Simulation summary

According to DFT (r2SCAN), RbNa2Cu3P2 (R-3m, #166) has a VRH shear modulus G of 22.04 GPa, a polycrystalline Young's modulus (Hill) of 54.74 GPa, a C11 of 64.53 GPa, a C12 of 21.58 GPa and a C13 of 25.44 GPa.

According to DFT (PBEsol), Mg2CuAu3Zn10 (Cm, #8) has a formation energy from the elements of -0.17 eV per atom.